First-principles data

Task: estimate the PET-OMat-S (machine-learned potential) result for a neutral vacancy on the As sublattice (V_As) (site 4 of 4) in Al1 As6 Ga5 [R3, rhombohedral] (48-atom cell, from the pure elements).
Answer: formation energy 2.93 eV

Task: estimate the PET-MAD-S 1.6 (machine-learned potential) result for a neutral N interstitial in delta-MoN [P63mc] (32-atom cell, Mo-rich).
Answer: formation energy 7.90 eV

Q: What does r2SCAN+D3(BJ)-ATM+SOC give for a neutral W vacancy (site 2 of 3) in NbW3S8 [Pmm2] (24-atom cell, from the pure elements) (remark: doubtful: it includes the strain energy of another functional's geometry)?
A: The formation energy is 6.44 eV.

Task: estimate the PBE result for a neutral In antisite on the Sb site (In_Sb) (next to 3 Al and 1 In) in ordered In0.4Ga0.2Al0.4Sb [Cm, monoclinic] (30-atom cell, from the pure elements) (remark: doubtful).
Answer: formation energy 1.69 eV

Task: estimate the PET-OMat-S (machine-learned potential) result for a neutral vacancy on the N sublattice (V_N) (next to 1 B) in Al1 B1 N2 [R3m, rhombohedral] (28-atom cell, from the pure elements).
Answer: formation energy 3.44 eV

Task: estimate the PBE result for a neutral Ga-on-Sb antisite in zinc-blende GaSb [F-43m] (32-atom cell, Ga-rich) (remark: doubtful).
Answer: formation energy 0.48 eV

Task: estimate the PBE+D3(BJ) result for neutral O in an interstitial position (O_i) in Se1 Te11 [P1, triclinic] (36-atom cell, Te-rich) (remark: doubtful: it includes the strain energy of another functional's geometry).
Answer: formation energy -0.46 eV

Q: What does PBEsol give for a neutral vacancy on the Au sublattice (V_Au) in cubic Laves phase Au2Pb (24-atom cell, Pb-rich)?
A: The formation energy is 0.65 eV.

Q: What does MACE-MPA-0 (machine-learned potential) give for a neutral H interstitial in In2GeSiO7 [Cm] (33-atom cell, from the pure elements)?
A: The formation energy is -0.61 eV.

Task: estimate the MACE-MPA-0 (machine-learned potential) result for a neutral vacancy on the N sublattice (V_N) in wurtzite gallium nitride (36-atom cell, N-rich).
Answer: formation energy 3.58 eV

Task: estimate the PBE+D3(BJ) result for a neutral vacancy on the S sublattice (V_S) in Mo1 S1 Se1 [P-6m2, hexagonal] (24-atom cell, from the pure elements).
Answer: formation energy 3.54 eV

Task: estimate the PBE result for a neutral vacancy on the Ga sublattice (V_Ga) (site 2 of 2) in Ga2 In1 Sb3 [P3m1, trigonal] (24-atom cell, from the pure elements) (remark: doubtful).
Answer: formation energy 1.96 eV

Q: What does PET-OMAD-S (machine-learned potential) give for neutral B in an interstitial position (B_i) in WN (tungsten mononitride) [P3m1, trigonal] (under +1% of biaxial strain in the (0001) plane, 36-atom cell, W-rich)?
A: The formation energy is 3.16 eV.

Q: What does PBE give for a neutral H interstitial in Al4As3Sb [Cm] (under +1.2% of biaxial strain in the (10-10) plane (on the ordered crystal's own axes), 32-atom cell, from the pure elements) (remark: doubtful: it includes the strain energy of another functional's geometry)?
A: The formation energy is 1.55 eV.

Q: What does PET-OMat-S (machine-learned potential) give for a neutral vacancy on the O sublattice (V_O) in stishovite (silica) [P4_2/mnm, tetragonal] (under -3.6% of biaxial strain in the (001) plane, 24-atom cell, Si-rich)?
A: The formation energy is 2.29 eV.

Q: What does PET-OMat-S (machine-learned potential) give for a neutral Ti-on-Nb antisite in TiNbRu4Al2 [R-3m] (32-atom cell, from the pure elements)?
A: The formation energy is -0.43 eV.

Q: What does r2SCAN+D4 give for a neutral Bi vacancy in KBiS2 [R-3m] (28-atom cell, from the pure elements)?
A: The formation energy is 4.93 eV.

Q: What does PBE give for a neutral S interstitial (S_i) in Ga1 In1 S3 [R3c, rhombohedral] (30-atom cell, from the pure elements)?
A: The formation energy is 1.14 eV.

Q: What does rSCAN give for a neutral vacancy on the Al sublattice (V_Al) (site 2 of 3) in ordered Ga0.5Al0.5P [P3m1, trigonal] (36-atom cell, from the pure elements) (remark: doubtful: it includes the strain energy of another functional's geometry)?
A: The formation energy is 5.61 eV.

Q: What does PET-MAD-S 1.6 (machine-learned potential) give for a neutral Mg interstitial (Mg_i) in Al2 Mg1 [P-3m1, trigonal] (24-atom cell, Al-rich)?
A: The formation energy is 3.29 eV.

Task: estimate the ADP (force field) result for a neutral Cu interstitial (Cu_i) in hcp copper (36-atom cell, from the pure elements).
Answer: formation energy 3.68 eV

Task: estimate the PBEsol result for a neutral vacancy on the Au sublattice (V_Au) in purple plague (AuAl2) (24-atom cell, Au-rich).
Answer: formation energy 3.07 eV

Q: What does MACE-MPA-0 (machine-learned potential) give for a neutral S antisite on the Se site (S_Se) (next to 3 Sc) in S2 Sc1 Se2 V1 [P3m1, trigonal] (24-atom cell, from the pure elements) (remark: doubtful: it includes the strain energy of another functional's geometry)?
A: The formation energy is -0.12 eV.

Q: What does PBE give for a neutral In antisite on the Ga site (In_Ga) (site 2 of 4) in ordered In0.2Ga0.8P0.8Sb0.2 [Cm, monoclinic] (30-atom cell, from the pure elements) (remark: doubtful)?
A: The formation energy is 0.30 eV.